Calculated properties

rhombohedral Cd₃HgSeTe₃ [R3m] / GGA-PBEsol / bulk elastic modulus: 43 GPa
hexagonal Ga₄LaSc [P6/mmm] / SevenNet-0 (machine-learned potential) / bulk elastic modulus: 69 GPa
cubic In₄LaY [F4̄3m] / HSE / bulk elastic modulus: 62 GPa
monoclinic FeRh₁₀Ru [C2/m] / GGA-PBEsol (remark: not the ground state) / bulk elastic modulus: 284 GPa
hexagonal NSeTiZr [P6̄m2] / GGA-PBEsol / bulk elastic modulus: 173 GPa
monoclinic Cl₄GaSTa [C2] / rVV10 / bulk elastic modulus: 19 GPa
rhombohedral Ba₂Ca₃Ge [R3̄m] / HSE / bulk elastic modulus: 17 GPa
tetragonal Al₃AsP₂ [I4̄m2] / PET-OMat-S (machine-learned potential) / bulk elastic modulus: 77 GPa